Simulation summary

formula & symmetry & method & result \\
\hline
magnesium metaborate & Pbcn & r2SCAN & compression modulus 72 GPa \\
LiCdSb & P63mc & r2SCAN & magnetic moment per atom 0.0 μ_B/atom \\